DFT results

## the reaction AlH(Me-amd)* → AlH* + Me-amd* on Al/Ni-terminated NiAl(110), Me-amd: N,N'-dimethylacetamidinate
rev-vdW-DF2 results
remark: this method puts whole depositions too far uphill
reaction energy (each species adsorbed separately): 0.66 eV

## otherwise clean Si(001)-(2×1) surface, reaction CH2CH(CH3)2* → H* + CH2C(CH3)2(g) (β-hydride elimination; the group's β H atom goes to a surface Si atom that is two bonds from its site) at the two atoms of one dimer (Si-CH2CH(CH3)2 and Si-H), periodic surface cell, 2.36 nm²
RPBE//r2SCAN+rVV10 results
remark: not checked against measurements; a state with two lone dangling bonds may have a lower, spin-polarized form
reaction energy (to the separated products): 1.03 eV
reaction energy (to the adsorbed products, before desorption): 0.90 eV
desorption energy of the gaseous product: 0.13 eV

## CH3CHCH2(ads) → CH3CHCH(ads) + H(ads) on tetragonal MoSi2(110) (Mo/Si termination)
RPBE//rev-vdW-DF2 results
remark: not checked against measurements
reaction energy (each species adsorbed separately): 0.10 eV

## the reaction Al(C2H5)3* + RhF6* → Al(C2H5)3F* + RhF5* on Al/Rh-terminated RhAl(110)
optB88-vdW//rev-vdW-DF2 results
remark: this method puts whole depositions too far uphill; a bond is so stretched that an adsorbate may be little more than its pieces
reaction energy (each species adsorbed separately): -3.85 eV

## H-transfer step from adsorbed CH3C(O)O to the Mo(111) surface, CH3C(O)O* → CH2C(O)O* + H*
r2SCAN+rVV10//rev-vdW-DF2 results
remark: not checked against measurements
reaction energy (each species adsorbed separately): -0.43 eV

## a-SiO2 slab with 4.1 surface OH per nm², reaction GeH4 → GeH3* + H* (with the H going to the surface's O, opening one of the surface's Si-O bonds), simulation cell cross-section 1.45 nm²
optB88-vdW//r2SCAN+rVV10 results
remark: not checked against measurements; one patch of a glass that a learned potential made; the reference surface relaxed to a lower form; the slab has a lower form
reaction energy (from the separated reactants to the adsorbed products): 0.45 eV

## step in which adsorbed C2H2 and adsorbed O react to give adsorbed CHC and adsorbed OH on Rh(111)
r2SCAN+rVV10//rev-vdW-DF2 results
remark: not checked against measurements; the slab's lower magnetic state isn't used
reaction energy (each species adsorbed separately): 0.46 eV

## amorphous SiOCN with 11 at.% H (Si40O40N18C10H14 model), reaction Si-N + HCl → Si-Cl + H-N of one molecule with one Si-N bond, at one Si–N bond (1.69 Å) chosen for its low-lying transition state, where the attacked Si has 2 O and 2 N neighbors and the leaving N has 1 H and 2 Si, at 117° and 135° to the bond
r2SCAN+rVV10 results
remark: this method missed its lab check on reaction energies; the glass is a bond-switching model; the attacked bond doesn't fully break
reaction energy (from the free gas and the empty glass, negative if favourable): -0.50 eV

## Ir(acac)3* → Ir(CH3C(O)CC(CH3)O)(acac)2* + H* on Ir(211), acac: acetylacetonate
r2SCAN+rVV10//rev-vdW-DF2 results
remark: this method puts whole depositions too far uphill
reaction energy (each species adsorbed separately): -1.89 eV

## SiH3SiH2* dissociation into SiH3* and SiH2* on the Ni/Si-terminated NiSi(111) surface
optB88-vdW//rev-vdW-DF2 results
remark: not checked against measurements
reaction energy (each species adsorbed separately): -0.55 eV

## the reaction CCCHCHCHO* → CCCHCCHO* + H* on Cu(111)
RPBE//rev-vdW-DF2 results
remark: not checked against measurements
reaction energy (each species adsorbed separately): 0.70 eV

## F-transfer step from adsorbed AlF2 to the Ru(0001) surface, AlF2* → AlF* + F*
rev-vdW-DF2 results
remark: this method puts whole depositions too far uphill
reaction energy (each species adsorbed separately): 0.76 eV

## hydroxylated m-ZrO2(-111) surface (4.5 bridging OH/nm²), reaction MoOF4 → MoOF3* + F*, simulation cell cross-section 1.33 nm²
ωB97M-V//r2SCAN+rVV10 results
remark: not checked against measurements
reaction energy (from the separated reactants to the adsorbed products): -1.69 eV

## TiH(NH2)F* dissociation into TiHF* and NH2* on the N/Ti-terminated TiN(100) surface
r2SCAN+rVV10//rev-vdW-DF2 results
remark: this method puts whole depositions too far uphill
reaction energy (each species adsorbed separately): 1.42 eV

## decomposition of adsorbed MoO2(NH3)Br2 to adsorbed MoO2Br2 and NH3 over the Mo/N-terminated (001) surface of β-Mo2N
r2SCAN+rVV10//rev-vdW-DF2 results
remark: this method puts whole depositions too far uphill; the program warned about an electronic state
reaction energy (each species adsorbed separately): -0.11 eV

## native oxide of Co metal (wurtzite CoO(0001) model, 5.7 bridging OH groups per nm²), reaction [C4H9S]* + MoCl5 → Cl* + [C4H9S]MoCl4 at a full inhibitor layer of butanethiol (bound by BuSH + OH* → C4H9S* + H2O; 5.7 per nm²), less one molecule per cell,, simulation cell cross-section 1.40 nm²
HSE06-D3(BJ)//r2SCAN+rVV10 results
remark: not checked against measurements; in the adsorbed product the ligand only bridges to the surface; other bonds change too
reaction energy (from the separated reactants to the adsorbed products): -1.14 eV

## a-SiO2 (1 OH per 6 Si, Si36O75H6 supercell), reaction Si-OH + NH3 → Si-NH2 + H2O of one molecule with one Si-OH bond, single site chosen for low TS energy, bond length: 1.61 Å, attacked Si coordination: 4 O, leaving O coordination: 1 H + 1 Si, bond angle at that O: 125°
PBE0-D3(BJ) on r2SCAN+rVV10 geometries results
remark: the same calculation in r2SCAN+rVV10 missed its lab check on reaction energies; the glass is a bond-switching model
reaction energy (from the free gas and the empty glass, with the by-product removed to the gas, negative if favourable): 0.50 eV

## the reaction CH2CHCH* → CHCHCH* + H* on Si-terminated IrSi(011) (axes b < a < c)
optB88-vdW//rev-vdW-DF2 results
remark: not checked against measurements
reaction energy (each species adsorbed separately): 0.28 eV

## amidinate ligand loss Al(Me-amd)Cl2* → AlCl2* + Me-amd* on mixed Al/Sc-terminated Al3Sc(111), Me-amd: N,N'-dimethylacetamidinate
RPBE//rev-vdW-DF2 results
remark: this method puts whole depositions too far uphill; a pose with a barely broken bond is lower
reaction energy (each species adsorbed separately): 0.27 eV

## a-Al2O3 slab with 7.2 surface OH per nm², reaction O-H* + MoO2Cl2 → O-MoO2Cl* + HCl at a full inhibitor layer of aniline (bound by aniline + OH* → C6H6N* + H2O; 4.5 per nm²), simulation cell cross-section 1.11 nm²
rev-vdW-DF2//r2SCAN+rVV10 results
remark: not checked against measurements; one patch of a glass that a learned potential made; the slab has a lower form
reaction energy (from the separated reactants to the separated products): 0.93 eV

## reaction Al(CH3CH(CH2)CH3)2(hfac)* → Al(CH3CH(CH2)CH3)(hfac)* + CH3CH(CH2)CH3* on Al-terminated θ-CuAl2(001), hfac: hexafluoroacetylacetonate
r2SCAN+rVV10//rev-vdW-DF2 results
remark: this method puts whole depositions too far uphill
reaction energy (each species adsorbed separately): -0.44 eV

## reaction Ta(HN(CH3)2)N* → TaN* + HN(CH3)2* on N-terminated ε-TaN(10-11)
r2SCAN+rVV10//rev-vdW-DF2 results
remark: this method puts whole depositions too far uphill
reaction energy (each species adsorbed separately): -0.12 eV

## CH3C(CH2)(CH3)N_ads → CH3C(CH2)CH3_ads + N_ads on silicon-terminated Mo3Si(110)
r2SCAN+rVV10//rev-vdW-DF2 results
remark: not checked against measurements
reaction energy (each species adsorbed separately): 1.10 eV

## amorphous Si3N4 with 4.3 NH2 and 4.3 NH per nm², reaction N-H* + SnCl4 → N-SnCl3* + HCl, 1.16 nm² cell
HSE06-D3(BJ)//r2SCAN+rVV10 results
remark: not checked against measurements; its edge-sharing tetrahedra may be unusually reactive; one patch of a glass that a learned potential made; the slab has a lower form
reaction energy (from the separated reactants to the adsorbed products): -0.99 eV
reaction energy (from the separated reactants to the separated products): -0.55 eV
desorption energy of the gaseous product: 0.44 eV